Compound  Space group  System  Method  Remark  Result
RbNaTlBi  -  (11-20)-oriented slab, ~11 Å thick, indexed on the ordered crystal's axes, outermost Na replaced by In  r2SCAN  -  ionization energy 3.55 eV
Ga2Te2BrI  #8  neutral iodine-on-bromine antisite defect, relative to the pure elements, supercell of 36 atoms  r2SCAN+D4  -  formation energy 0.41 eV
Li2PbF6  #162  (11-20) facet, film 7.6 angstroms in thickness  r2SCAN  -  ionization energy 8.16 eV
La2Rh3PdSn2  P3m1  In substituting for Sn (next to 3 Pd and 3 Rh), 1 in 8  r2SCAN  -  density of states within about 0.4 eV of the Fermi level 0.560 states/eV per atom
FeCo6Ni5  #71  -  r2SCAN  -  magnetic moment 1.46 μB per atom
IrRh2CoAl4  R-3m  (11-20) surface, 4.2 Å film  r2SCAN  -  work function 4.86 eV
TiGeO4  #119  (100) facet, film 9.3 angstroms in thickness  r2SCAN+SOC  -  ionization energy 7.25 eV
NbMo3  #225  (110) facet, film 4.5 angstroms in thickness  PBEsol  -  surface energy 2.95 J/m²
K2TlCl3  #71  -  N12-SX  -  volume 32.4 Å³ per atom
TaWGe2Si2  P4/mmm  -  SevenNet-l3i5 (machine-learned potential)  -  volume 15.0 Å³ per atom
NbW2AlN4  #156  (11-20) facet, film 6.0 angstroms in thickness  PBEsol  -  ionization energy 3.81 eV
Ba2YCu4O8  Cmmm  Li substituting for Cu (site 1 of 2), 12.5% Li  AM05  -  density of states within about 0.4 eV of the Fermi level 0.339 states/eV per atom
Ga2GeO5  #58  chromium incorporated on the germanium sublattice, sublattice concentration 1/4  HSE06  -  calculated widest gap near the Fermi level 4.026 eV; calculated gap between filled and empty levels 4.026 eV; net spin moment of the cell 2 μB; largest spin moment on one atom 1.958 μB
LaInSe2  #26  -  HSE06  -  calculated band gap 0.34 eV
InGaSSe  #156  nanosheet, 4 ML  HISS  -  calculated band gap 2.09 eV
YCuO3  #57  (010) facet, film 12.1 angstroms in thickness  MACE-MPA-0 (machine-learned potential)  -  surface energy 1.06 J/m²
MgTi2Rh3  #123  -  SG4  -  density of states within about 0.4 eV of the Fermi level 0.764 states/eV per atom
Sr2CuP2O8  #12  neutral interstitial oxygen, calculated in a cell of 26 atoms  HSEsol  not the ground state; doubtful  calculated widest gap near the Fermi level 3.336 eV
CaRh2GaGe  #107  neutral vacant rhodium site, relative to the pure elements, supercell of 25 atoms  r2SCAN+rVV10  -  formation energy 2.19 eV
YAg4Al8  C2/m  neutral Al vacancy (12-fold site), 26-atom cell, from the pure elements  LDA  doubtful: it includes the strain energy of another functional's geometry  formation energy 0.40 eV
Cs2CeI5Br  #8  -  SOGGA  -  energy of mixing from Cs2CeBr6 and Cs2CeI6 in the P-3m1 structure 2.447 meV/atom
FeCuO3  #148  (0001) facet, film 4.5 angstroms in thickness  r2SCAN  not the ground state  magnetic moment 0.60 μB per atom
SrAu2Sn2  P21/m  (010) surface, 9.2 Å film  HSE06  -  work function 3.91 eV
RhNi3Si2  #26  (010) facet, film 13.8 angstroms in thickness  optPBE-vdW  doubtful: it includes the strain energy of another functional's geometry  surface energy 2.12 J/m²